Computed values

At the r2SCAN level, IrNa5O6 (space group C2/m) shows a magnetization M of 0.17 Bohr magnetons per atom.
According to r2SCAN+U+rVV10, Cs8Ni3O8 (space group C2/m) has a heat of formation of -1.26 eV per atom.
At the HSE06 level, Co3O16P4Sb (space group Pm) shows a size of the largest magnetic moment inside any cobalt atomic sphere of 3.06 μ_B and a size of the largest magnetic moment inside any oxygen atomic sphere of 0.15 μ_B.
At the r2SCAN+SOC level, Co4CuNb (space group F-43m) shows a spin magnetization of 0.89 T.
According to r2SCAN+rVV10, Br8PuRbSr2 (space group P2/m) has a heat of formation of -2.13 eV per atom.
At the r2SCAN+rVV10 level, Br2Cs2F4Pt (space group I4/mmm) shows a number of electrons in occupied 5p states per Cs atom of 6.0, a barycentre of the filled part of the Cs 5p band referenced to the valence band edge E_v of -6.34 eV, a number of electrons in occupied 5d states per Pt atom of 7.7, a barycentre of the filled part of the Pt 5d band referenced to the valence band edge E_v of -3.28 eV, a number of electrons in occupied 4p states per Br atom of 5.4 and a barycentre of the filled part of the Br 4p band referenced to the valence band edge E_v of -1.40 eV.
At the r2SCAN level, Ga3Pd2RhZn3 (space group P-62m) shows an average Rh Bader charge of -0.92 e, an average Pd Bader charge of -0.72 e, an average Zn Bader charge of 0.38 e and an average Ga Bader charge of 0.40 e.
At the r2SCAN+U+rVV10 level, Mo(SO4)2 (space group P-1) shows a m* of holes at 2° from the a-axis of 0.96 m0 and a hole band mass in a direction inclined at 11° to [001] of 4.7 m0.
According to r2SCAN, orthorhombic Cu2GeSe3 (space group Imm2) has a B/G ratio of 2.35, a longitudinal sound velocity of 4.35 km s⁻¹, a transverse sound velocity of 2.27 km s⁻¹, a v_m of 2.54 km s⁻¹, a Θ_D of 271 K and a lower limit of lattice thermal conductivity of 0.64 W/mK. Measurements on it find a longitudinal speed of sound of 4.02 km/s (298 K, ultrasonic), a transverse speed of sound of 2.41 km/s (298 K, ultrasonic) and a Debye temperature of 168 K.
According to r2SCAN, Y4CuIn (space group P21/m) has a lightness in the CIE L*a*b* color space of 77, an a* (CIELAB colour) of -1, a colour coordinate b* of 7 and a CIE 1976 a,b chroma of 7.
According to r2SCAN, CuIrRhTa (space group F-43m) has a number of electrons in occupied 3d states per Cu atom of 9.7 and a barycentre of the filled part of the Cu 3d band referenced to the Fermi energy of -2.78 eV.
At the r2SCAN+rVV10 level, CrP2RbS3Se4 (space group C2) shows an electron DOS mass m_de of 5.9 m0, an effective conduction band density of states (300 K) of 3.6e+20 cm⁻³, a splitting between the lowest CB and the next like-spin CB of 0.04 eV, an effective hole mass of 3.8 m0, a m_h* (DOS) of 3.9 m0 and an effective density of states for holes at room temperature of 1.9e+20 cm⁻³.
At the r2SCAN+rVV10 shifted to the HSE06 gap level, As3LaZn3 (space group P63/m) shows a n_o(589 nm) of 3.96 and a refractive index n_c at 589 nm of 4.41.
At the r2SCAN level, Zr12Zn3Al (space group P4/mmm) shows a DOS at the Fermi level of 0.82 per eV per atom.
According to r2SCAN+SOC, BeClH (space group Cmc21) has a magnitude of the valence-band spin splitting of 0.00 meV and a conduction-band spin splitting of 0.00 meV.
At the r2SCAN+rVV10 level, InRb2Se4Tl (space group I-4) shows an energy separation between the two highest valence bands of 0.73 eV.
At the HSE06 level, Li4PtIrO6 (space group C2) shows a calculated bandgap energy of 1.78 eV.
According to r2SCAN+U, NaFe(PO4)F (space group Pbcn) has a critical temperature for antiferromagnetic order of 22 K, a molecular-field ordering temperature of 80 K, a θ_CW of -64 K, a magnon energy bandwidth of 8.9 meV and a highest magnon speed of 2.6 km s⁻¹.
At the r2SCAN shifted to the HSE06 gap level, CClLaN2 (space group P21/m) shows a long-wavelength limit of the optical refractive index n_∞ of 2.06, a high-frequency dielectric constant of 4.24, a real part of the complex refractive index at 589 nm of 2.11, a long-wavelength refractive-index anisotropy of 0.427, a Δn at 589 nm of 0.472 and a V-number of 29.
According to r2SCAN, SrPdAgZn (space group R3m) has an ε_2 at 3 eV excluding the intraband (Drude) term of 5.7 and an ε_2 at 5 eV excluding the intraband (Drude) term of 3.0.
At the r2SCAN+U level, MgMo3O14Sr6 (space group P1) shows a volume per atom of 13.5 Å3/atom.
According to r2SCAN, Ag2BaMgZn2 (space group P-3m1) has a principal EFG component V_zz at the Ba site of -8.61 ×10²¹ V/m², a η_Q(Ba) of 0.00, a size of the Ba NMR quadrupolar coupling C_Q of 49.1 MHz, a highest zero-field quadrupole resonance frequency of the Ba nuclei of 24.6 MHz, a principal EFG component V_zz at the Mg site of 0.97 ×10²¹ V/m² and a η_Q(Mg) of 0.00.
According to r2SCAN, Al6La (space group P4/nbm) has a DOS at the Fermi level of 0.17 per eV per atom.
At the r2SCAN+U level, CaMn4O12Y3 (space group Pm) shows a magnetization M of 0.75 Bohr magnetons per atom.